| Formula | Space group | Case | Functional | Result | measured |
|---|---|---|---|---|---|
| In1 Mn2 O6 Sc1 | P-3m1 | under biaxial strain of -3.6% in the (0001) plane, other dimensions fixed | LDA | net magnetic moment 0.7 μB/atom | - |
| γ′-Fe4N | Pm-3m | spins alternating (111) planes | rSCAN | density of states within about 0.4 eV of the Fermi level 0.857 states/eV per atom; largest spin moment on one atom 3.125 μB | Fe4N (perovskite type, Pm-3m): ordered moment 3 μB (for Fe, Fe(e) site) |